First-principles data

r2SCAN+rVV10 run on F₄NaPr(-111) slab [P1, No. 1] (remark: 4f levels left out) finished: electron affinity (semilocal DFT) = 0.90 eV, semi-local DFT ionization potential (IP) = 9.01 eV
r2SCAN+rVV10 run on GdO₉Ta₃(10-2) slab [P2₁/m, No. 11] finished: electron affinity (semilocal DFT) = 4.06 eV, semi-local DFT ionization potential (IP) = 7.94 eV
r2SCAN+rVV10 run on Bi3AsTe6 [R3m], (0001) surface (remark: from the mean of two unlike faces) finished: electron affinity (semilocal DFT) = 4.39 eV, semi-local DFT ionization potential (IP) = 4.70 eV
r2SCAN+rVV10 run on ZnGa2SiP4 [I-42m], (110) surface finished: electron affinity (semilocal DFT) = 3.94 eV, semi-local DFT ionization potential (IP) = 5.62 eV
r2SCAN run on In₆O₁₂Te(0001) slab [R-3, No. 148] finished: electron affinity (semilocal DFT) = 5.48 eV, semi-local DFT ionization potential (IP) = 7.39 eV
r2SCAN+rVV10 run on O₃Tl₂Zr(100) slab [P2₁/m, No. 11] (remark: about 0.3 eV more on a face of like energy) finished: electron affinity (semilocal DFT) = 3.27 eV, semi-local DFT ionization potential (IP) = 5.03 eV
r2SCAN run on BiNaO₆Pb₂(10-10) slab [R3, No. 146] finished: electron affinity (semilocal DFT) = 4.85 eV, semi-local DFT ionization potential (IP) = 5.95 eV
r2SCAN+rVV10 run on DyAsTe [Pnma], (101) surface (remark: 4f levels left out) finished: electron affinity (semilocal DFT) = 3.86 eV, semi-local DFT ionization potential (IP) = 4.24 eV
r2SCAN+rVV10 run on Cu3AsS4 [Pmn21], (110) surface (remark: about 0.4 eV more on a face of like energy) finished: electron affinity (semilocal DFT) = 4.72 eV, semi-local DFT ionization potential (IP) = 4.90 eV
r2SCAN+rVV10 run on Cd3Te2Se [Cc], (010) surface finished: electron affinity (semilocal DFT) = 4.44 eV, semi-local DFT ionization potential (IP) = 5.57 eV
r2SCAN+rVV10 run on CuPt-ordered GaAs₀.₅P₀.₅(11-20) slab finished: electron affinity (semilocal DFT) = 3.72 eV, semi-local DFT ionization potential (IP) = 5.22 eV
r2SCAN+rVV10 run on As₂GeTe₄(0001) slab [R-3m, No. 166] finished: electron affinity (semilocal DFT) = 4.25 eV, semi-local DFT ionization potential (IP) = 4.39 eV
r2SCAN+rVV10 run on MgZnS2 [Pna21], (010) surface finished: electron affinity (semilocal DFT) = 3.11 eV, semi-local DFT ionization potential (IP) = 6.58 eV
r2SCAN+rVV10 run on Bi₂PbTe₄(0001) slab [R-3m, No. 166] finished: electron affinity (semilocal DFT) = 4.35 eV, semi-local DFT ionization potential (IP) = 4.99 eV
r2SCAN+rVV10 run on In2SnBr6 [R3], (11-20) surface finished: electron affinity (semilocal DFT) = 4.13 eV, semi-local DFT ionization potential (IP) = 6.55 eV
r2SCAN run on ordered Mg₀.₇₅Zn₀.₂₅O(100) slab [Pm-3m, No. 221] (remark: from the mean of two faces 0.3 eV apart) finished: electron affinity (semilocal DFT) = 1.50 eV, semi-local DFT ionization potential (IP) = 4.55 eV
r2SCAN run on Sn2Ta2O7 [Cmc21], (010) surface finished: electron affinity (semilocal DFT) = 4.17 eV, semi-local DFT ionization potential (IP) = 6.34 eV
r2SCAN+rVV10 run on Sc₂TeO₆ (scandium tellurate) [P321, No. 150], (03-32) surface plane (remark: about 0.4 eV more on a face of like energy) finished: electron affinity (semilocal DFT) = 3.84 eV, semi-local DFT ionization potential (IP) = 7.57 eV
r2SCAN run on B₂CaO₈Si₂(1-10) slab [P-1, No. 2] finished: electron affinity (semilocal DFT) = -0.34 eV, semi-local DFT ionization potential (IP) = 6.40 eV
r2SCAN run on Ba₂O₈P₂Zn(001) slab [C2/m, No. 12] finished: electron affinity (semilocal DFT) = 1.79 eV, semi-local DFT ionization potential (IP) = 5.96 eV
r2SCAN+U+rVV10 run on byströmite (magnesium antimonate), (110) surface plane finished: electron affinity (semilocal DFT) = 6.24 eV, semi-local DFT ionization potential (IP) = 8.41 eV
r2SCAN+rVV10 run on BeN₄Si₂Zn(110) slab [I-4, No. 82] (remark: from the mean of two faces 0.9 eV apart) finished: electron affinity (semilocal DFT) = 2.68 eV, semi-local DFT ionization potential (IP) = 6.68 eV
r2SCAN+rVV10 run on Hg₂MgTe₃(010) slab [Cc, No. 9] finished: electron affinity (semilocal DFT) = 4.56 eV, semi-local DFT ionization potential (IP) = 5.35 eV
r2SCAN+rVV10 run on ScAlN2 [Pmc21], (110) surface finished: electron affinity (semilocal DFT) = 1.22 eV, semi-local DFT ionization potential (IP) = 4.61 eV
r2SCAN+rVV10 run on KNaO₃Ti(110) slab [C2/c, No. 15] finished: electron affinity (semilocal DFT) = 0.01 eV, semi-local DFT ionization potential (IP) = 4.18 eV
r2SCAN+rVV10 run on ZnPo (zinc polonide) [F-43m, No. 216], (110) surface plane finished: electron affinity (semilocal DFT) = 4.68 eV, semi-local DFT ionization potential (IP) = 4.85 eV
r2SCAN+rVV10 run on Ga2AlAsSe3 [Cm], (001) surface (remark: from the mean of two faces 0.7 eV apart) finished: electron affinity (semilocal DFT) = 4.74 eV, semi-local DFT ionization potential (IP) = 5.60 eV
r2SCAN+rVV10 run on pyrochlore yttrium dititanate(110) slab finished: electron affinity (semilocal DFT) = 3.02 eV, semi-local DFT ionization potential (IP) = 6.32 eV
r2SCAN+rVV10 run on BaZn2Si2O7 [Cmcm], (110) surface (remark: about 1.4 eV less on a face of like energy) finished: electron affinity (semilocal DFT) = 3.16 eV, semi-local DFT ionization potential (IP) = 7.11 eV
r2SCAN+rVV10 run on cubic disodium tungstate(100) slab (remark: about 0.7 eV more on a face of like energy) finished: electron affinity (semilocal DFT) = 1.21 eV, semi-local DFT ionization potential (IP) = 6.92 eV
r2SCAN+rVV10 run on LiNbO3-type ZnSnO3 [R3c], (11-20) surface finished: electron affinity (semilocal DFT) = 5.79 eV, semi-local DFT ionization potential (IP) = 7.79 eV
r2SCAN+rVV10 run on As₄Ga₄SZn(11-20) slab [R3m, No. 160] finished: electron affinity (semilocal DFT) = 4.00 eV, semi-local DFT ionization potential (IP) = 5.09 eV